We ran DD-PBE0 on HSE06 geometries on a silver dopant on a zirconium site in baddeleyite (ZrO$_2$) (charge -2, spin 1/2, about C1 symmetry, nucleus: Zr with 7 O at 1.99 to 2.28 Å, 3.71 Å from the atom with the most spin) and found that its local spin population from Voronoi analysis is 0.005 electrons. When the reaction Sc(cyclo[CCHCHCHCH])(Me-amd)(Cp)* → Sc(Me-amd)(Cp)* + cyclo[CCHCHCHCH]* on Sc/Si-terminated ScSi(010) (axes c < a < b) (Me-amd: N,N'-dimethylacetamidinate) is calculated with rev-vdW-DF2 (remark: this method puts whole depositions too far uphill; an adsorbate's ring lies on the surface, and has nearly left its metal), the energy change of the surface reaction, each species adsorbed on its own is -0.04 eV. We ran r2SCAN+rVV10 on a Cl atom (bonded to Ti of the surface) of the adsorbed product of the step BCl3 → BCl2* + Cl* on clean (100)-oriented TiN surface (coverage 0.86 per nm²) (remark: the product may have lower forms) and found that its distance from adsorbate Cl to the bonded surface Ti atom is 2.33 Å and its height h above the top non-H atom of the adsorbate-free slab is 2.4 Å. When the fifth transition state in the aqueous cleavage of the Si-N bond of Si(NHSiH3)2(NH2)-NHSiH3 (a cluster model of silicon nitride) by water (helped by NH3) (3 further explicit waters, etchant at 1 mol/L, associative path; at this point: Si-N breaks) is calculated with B3LYP-D4/C-PCM, the r(Si–N_leaving) is 2.375 Å and the unsigned wavenumber of the imaginary mode is 140 cm⁻¹. When the etch step (*Ge)2(*SiH)Ge• + CHF3(g) → (*Ge)2(*SiH)GeF + CHF2(g) (the dangling bond taking F from CHF3) on (100) surface of Si$_{0.5}$Ge$_{0.5}$ in the 2×1 reconstruction with one H at each end of every dimer (1.22 nm² cell) is calculated with HSE06-D3(BJ)//r2SCAN+rVV10 (remark: its k-points omit Γ, so the gap may be too wide; one random arrangement of the alloy), the position of the slab's lowest empty electronic level after the step and loss of any gaseous product (vacuum level set to zero) is -3.56 eV. When the reaction H2O(g) → OH* + H* (dissociative adsorption) at two atoms of one trimer (bare As and bare As) on bare (111)B face of GaAs reconstructed with 2×2 periodicity (1.66 nm² cell) is calculated with r2SCAN+rVV10, the transition-state interatomic distance of the O–As bond made in the reaction is 2.13 Å, the transition-state interatomic distance of the H–As bond made in the reaction is 1.57 Å, the transition-state interatomic distance of the O–H bond broken in the reaction is 1.73 Å and the lower bound on ν$_{imag}$ at the transition state is 805 cm⁻¹. When the reaction MoCp(CO)2(NO)* → MoCp(CO)(NO)* + CO* on Mo(110) precovered with 6.8 O per nm² (1.75 nm² cell) is calculated with rev-vdW-DF2 (remark: this method missed its lab check on clean surfaces' barriers; an adsorbed state may be short-lived; the barrier may be too high, as the path starts above the reactants' lowest state), the forward barrier E$_a$,fwd, referenced to the adsorbed reactant is 0.93 eV. When a defect pair of a vacancy on the nitrogen sublattice and a scandium dopant on an aluminum site in 2H-AlN (charge -1, spin 1, about Cs symmetry, nucleus: Al with 3 N at 1.92 to 1.94 Å, 2.87 Å from the atom with the most spin, mean of 2 alike) is calculated with r2SCAN on HSE06 geometries (remark: the isotropic part lacks core polarization), the a$_{iso}$(²⁷Al) is 131 MHz and the ²⁷Al anisotropic hyperfine constant b (A∥ = a + 2b) is 8.99 MHz. We ran harmonic transition-state theory on optB88-vdW//rev-vdW-DF2 on the bond-breaking step CHOH* → CH* + OH* on the Mo/Si-terminated (110) slab of tetragonal MoSi$_2$ (remark: the same calculation in rev-vdW-DF2 missed its lab check on barriers) and found that its log₁₀ of the forward rate constant k$_f$ (s⁻¹) at 200 °C is 12.5, its log₁₀ of the forward rate constant k$_f$ (s⁻¹) at 300 °C is 12.7, its log₁₀ of the forward rate constant k$_f$ (s⁻¹) at 400 °C is 12.7 and its 300 °C reverse rate constant per site at unit coverages, log10(k/s⁻¹) is -5.3. We ran HSE06 hybrid DFT on vanadium (V, which isn't a vacancy) on Al's site in α-Al2O3 (R-3c) (in its lowest form at each charge) (remark: the supercell may bias an open shell's anisotropy; not checked against measurements) and found that its change in defect formation energy at -1.5% volumetric strain under hydrostatic deformation, charge state -1, Fermi level at the VBM is 176 meV, its change in defect formation energy at +1.5% volumetric strain under hydrostatic deformation, charge state -1, Fermi level at the VBM is -173 meV, its formation energy at -2% (001) biaxial strain relative to the unstrained crystal, charge state -1, Fermi level at the valence band maximum is 319 meV, its formation energy at +2% (001) biaxial strain relative to the unstrained crystal, charge state -1, Fermi level at the valence band maximum is -550 meV, its E$_{form}$(ε = -1%) − E$_{form}$(ε = 0), uniaxial σ ∥ [100], q = -1, E$_F$ = E$_V$, lowest-energy orientation is 55 meV and its E$_{form}$(ε = +1%) − E$_{form}$(ε = 0), uniaxial σ ∥ [100], q = -1, E$_F$ = E$_V$, lowest-energy orientation is -98 meV. We ran RPBE//rev-vdW-DF2 on H2O adsorbed on Ru(10-15) precovered with 1.2 chd per nm² (1.69 nm² cell, chd: 1,3-cyclohexadiene) (remark: the same calculation in rev-vdW-DF2 missed its lab check on clean surfaces) and found that its E$_{ad}$ (negative = bound) is -0.18 eV. We ran DFT-LDA on B3-type AlN with cation-site occupancies of 8.33% Ga and 8.33% Gd (stress-free, one quasi-random Al40Ga4Gd4N48 cell) (remark: not checked against measurements) and found that its relative energy (wurtzite phase = 0) is 46.5 meV per formula unit. When trisilylamine adsorbed on bare bixbyite Y2O3(111) (coverage 0.52 per nm², intact) is calculated with r2SCAN+rVV10 (remark: at best metastable, as a reacted form is lower in r2SCAN+rVV10), the Bader net charge on the adsorbed molecule or its fragments is -0.01 e and the shift in the local vacuum level above the surface upon adsorption is 0.27 eV. When a zinc dopant on an aluminum site in rhombohedral LaAlO$_3$ (charge -1, atom: Al with 6 O at 1.83 to 1.92 Å, 3.8 Å from the defect) is calculated with r2SCAN meta-GGA, the ground-state q$_{Bader}$(Al) is 2.52 e and the change in Al Bader charge relative to the perfect crystal is 0.00 e. When a surface Si atom (bonded to 3 N and H; 0.3 Å above the adsorbate-free surface's top heavy atom) beside intact adsorbed ZnEt2 on β-Si$_3$N$_4$ (10$\bar{1}$0) surface without adsorbates (coverage 0.76 per nm²) is calculated with r2SCAN on r2SCAN+rVV10 geometries (remark: at best metastable, as a reacted form is lower), the ground-state partial charge on Si from Bader analysis is 2.94 e and the Bader atomic charge q(Si) in the core-hole final state, hole charge counted is 2.59 e. When Sn-doped polar orthorhombic ZrO$_2$ (Pca2₁) with Sn on 6.25% of cation sites ((001) film at +2% biaxial strain, one quasi-random Zr30Sn2O64 cell, uniform polarization reversal with oxygen crossing the cation planes, through Pbcm) is calculated with GGA-PBEsol (remark: not checked against measurements), the barrier height for polarization switching is 146.7 meV per formula unit, the reaction energy of polarization switching, E$_{final}$ − E$_{initial}$, without dopant rearrangement is 0.3 meV per formula unit and the P$_{sp}$ (half the switching charge along c) is 73.3 μC/cm². We ran rev-vdW-DF2 on the reaction Ir(MeCp)(cod)* → Ir(cod)* + (MeCp)* on Ir(111) precovered with 7.4 O per nm² (1.61 nm² cell, cod: 1,5-cyclooctadiene) (remark: DFT didn't follow the whole path) and found that its stretched Ir-C bond length in the TS geometry (bond breaking) is 2.17 Å, its transition-state imaginary-mode wavenumber with immobile slab atoms, sign dropped is 45 cm⁻¹, its net Bader charge of the adsorbate at the transition state is 0.70 e and its ZPE correction to the forward barrier is -0.04 eV. We ran PBEsol ΔSCF on r2SCAN+rVV10 geometries on a Mg atom (in C5H5Mg; bonded to 5 C, and to 3 O of the surface) of the adsorbed product of the step O-H* + MgCp2 → O-Mg(C5H5)* + CpH on hydroxylated monoclinic HfO2(001), with 7.6 bridging OH per nm² (coverage 0.95 per nm²) (remark: its lab check passed, but had no case like this; its calibration, in a metal, may not carry over; the product may have lower forms) and found that its Mg 2p3/2 BE (vs. E$_{vac}$ of the adsorbate-free surface, one-point calibration to experiment) is 54.78 eV. When the gas-phase oxidative addition Ir(Me-amd)(CO)2 + N2H4 → Ir(Me-amd)(NH2)2(CO)2 (Me-amd: N,N'-dimethylacetamidinate) is calculated with ωB97X-D3(BJ), the q(Ir) (Hirshfeld, reactant 1) is 0.06 e, the N–N distance of the second reactant's reacting bond is 1.42 Å, the MBO(N–N) for the reacting bond in the second reactant is 1.08 and the q$_{Hirshfeld}$(N) at the reaction site in reactant 2 is -0.23 e. We ran ωB97M-V//ωB97X-D3(BJ) on the protolytic elimination of CH$_3$OH from Si(OCH$_3$)$_2$(OH)$_2$ + H$_2$O to form Si(OCH$_3$)(OH)$_3$ in the gas phase and found that its Eckart tunnelling correction κ for the highest-energy TS at 100 °C is 1.6, its Eckart tunnelling correction κ for the highest-energy TS at 200 °C is 1.3, its Eckart tunnelling correction κ for the highest-energy TS at 300 °C is 1.2 and its Eckart tunnelling correction κ for the highest-energy TS at 400 °C is 1.2. When a 4-atom Ni cluster on W(110), with half a layer of O in threefold hollows (2×1) (lowest flat-lying form) is calculated with r2SCAN+rVV10, the minimum intra-cluster Ni-Ni bond length is 2.20 Å, the shortest distance to a surface O atom is 1.93 Å, the Σq_Bader over the cluster atoms is -0.24 e, the cluster-projected net spin moment, Hirshfeld scheme is 0.4 μ_B and the energy to detach the cluster from the support with its shape held frozen (positive if bound) is 10.38 eV. We ran HSE06 hybrid DFT on B on Ge's site next to S on Ge's site in diamond-cubic Ge (Fd-3m) (net spin 0 μB at charge +1 and 1 μB at charge 0) (remark: such barriers missed their lab check, and real ones can be far lower) and found that its E$_b$,p (classical, CC diagram, q = 0 before capture) is 0.02 eV. We ran DD-r2SCAN on a defect pair of a vacancy on the gallium sublattice and a sulfur dopant on an oxygen site in monoclinic Ga$_2$O$_3$ (on the Ga site with 4 O neighbours at a mean 1.84 Å and the O site with 3 Ga neighbours at a mean 1.91 Å, net spin 0 μB at charge -1 and 1 μB at charge -2, in a metastable form at charge -1) (remark: the same atoms are lower as another defect; a lower electronic state was found; one charge is never the lowest (negative U); one vibration describes it poorly; from an extrapolated curve; such values missed their lab check) and found that its HR factor, q = -2, starting at the q = -1 geometry is 85. We ran r2SCAN meta-GGA on an In atom (with a share of the trapped electrons; neighbours O at 2.22, 2.23, 2.23 and 2.33 Å; nearest metal In at 3.33 Å; 3.0 Å from the defect) at interstitial H (charge -1; as a hydroxyl; nearest metals In at 2.5 Å, In at 2.6 Å, In at 2.8 Å, In at 2.9 Å and In at 3.0 Å) in In$_2$O$_3$ (amorphous) (remark: a learned potential made the glass; it may ionize in a larger cell; metals trap two of the electrons, and in HSE06 such forms are almost never as stable as charge +1; includes a lasting rearrangement of the glass) and found that its increase in s-electron count within the atomic sphere relative to the same atom without the defect is 0.16. We ran r2SCAN+rVV10 on rescaled r2SCAN geometries on N migration by the interstitial mechanism in WSi2 (I4/mmm) (remark: not checked against measurements) and found that its E$_m$ (3D diffusion, without ZPE) is 1.56 eV and its E$_m$ for 3D diffusion (incl. r2SCAN ZPE) is 1.50 eV. We ran r2SCAN with HSE06 band edges on an yttrium dopant on a magnesium site in ordered Mg$_{0.25}$Zn$_{0.75}$Se (P$\bar{4}$3m, No. 215) (an ordered alloy, with the pure elements as reservoirs) (remark: not checked against measurements) and found that its formation energy with the Fermi level at midgap is -0.87 eV and its q minimizing the formation energy E$_f$(q) at E$_F$ = E$_g$/2 above the VBM is 1 e. We ran HSE06 hybrid DFT on a defect pair of a vacancy on the zinc sublattice and a sodium dopant on a zinc site in cubic ZnS (in its lowest form at each charge) (remark: not checked against measurements) and found that its change in defect formation energy at -1.5% volumetric strain under hydrostatic deformation, charge state -1, Fermi level at the VBM is 22 meV, its change in defect formation energy at +1.5% volumetric strain under hydrostatic deformation, charge state -1, Fermi level at the VBM is -43 meV, its change in defect formation energy at -2% biaxial strain in the (001) plane, most favorable orientation, charge state -1, Fermi level at the VBM is -258 meV, its change in defect formation energy at +2% biaxial strain in the (001) plane, most favorable orientation, charge state -1, Fermi level at the VBM is -251 meV, its E$_{form}$(ε = -1%) − E$_{form}$(ε = 0), uniaxial σ ∥ [110], q = -1, E$_F$ = E$_V$, lowest-energy orientation is -134 meV and its E$_{form}$(ε = +1%) − E$_{form}$(ε = 0), uniaxial σ ∥ [110], q = -1, E$_F$ = E$_V$, lowest-energy orientation is -68 meV. We ran ωB97M-V/SMD//B3LYP-D4 with 12 explicit outer waters and a learned potential's vibrations on the aqueous conversion of [MoO(C3H2O4)(H2O)3] (octahedral, singlet, ligand bound by 2 carboxyl O) to [Mo(C3H2O4)(OH)2(H2O)2] (octahedral, triplet, ligand bound by 2 carboxyl O) (balanced by liquid water; ligand, in any protonation state: malonate) (remark: not checked against measurements; unsure by about 10 kJ/mol) and found that its ΔG° at 25 °C is 4.0 kJ/mol. We ran r2SCAN+rVV10 on one adsorbed Fe atom on an Au(100) substrate and found that its nearest-neighbor Au distance at the saddle point of the minimum-barrier hop is 2.46 Å, its z$_{TS}$ − z$_{top}$(clean) for the lowest-barrier hop is 1.83 Å, its Bader charge at the saddle point of the lowest-barrier hop is 0.63 e and its abs(m$_s$) of the adatom from Hirshfeld partitioning, saddle point of the lowest-barrier hop is 3.58 μ_B. We ran HSE06 ΔSCF on r2SCAN geometries on a defect pair of interstitial hydrogen and an oxygen dopant on a carbon site in 4H-SiC (4H polytype, charge -1, on the C site with 4 Si at 1.89 Å, atom: O with 2 Si at 1.63 to 1.70 Å, part of the defect) (remark: such values missed their lab check) and found that its O 1s BE shift referenced to the oxygen-on-carbon defect with charge +2 is -3.61 eV. When the reaction SiH4(g) + NH2* → NH(SiH3)* + H2(g) (exchange with a surface group; the molecule's Si atom gives one of its own H atoms to the leaving group, and takes the surface's) at a surface Ga atom on otherwise clean GaN(10$\bar{1}$0) surface (a neighbouring N bears H, 1.32 nm² cell) is calculated with r2SCAN+rVV10 (remark: other bonds change too; the reference surface relaxed to a lower form; the surface rearranged as it relaxed), the zero-point energy correction to the reaction energy from the separated reactants to the separated products is -0.16 eV. We ran LAK on r2SCAN geometries on the F-43m CdTe host with chlorine incorporated at 3.12% of the tellurium lattice positions (4.5×10²⁰ cm⁻³) (periodic array of neutral dopants, at the undoped r2SCAN+rVV10 lattice, no spin-orbit coupling) (remark: not checked against measurements) and found that its number of free electrons per dopant atom is 1.